Computed values

1. α-cristobalite SiO2(101) surface with 4.9 single silanol groups per nm², band of the bend of OH bonded to Si (the higher in wavenumber of 2 such; one mode per cell) at the reacting site after the step Hf-O-H* + SiCl4 → Hf-O-SiCl3* + HCl (earlier: HfCl4 binds at O-H and loses Cl as HCl, then H2O replaces the grafted group's Cl with OH, releasing HCl (three times)), 1.6 nm² cell: rev-vdW-DF2 (remark: such values missed their lab check in r2SCAN+rVV10; the product may have lower forms) harmonic normal-mode frequency 1014 1/cm
2. diamond cubic silicon in Fd-3m, #227, O-Al pair (O_i–Al_Si), charge -1, C1 but nearly Cs symmetry, local vibrational mode: the 2nd highest of 2: RPBE at r²SCAN's lattice vibrational wavenumber in the harmonic approximation using a cell with 64 sites and a single k point 598 1/cm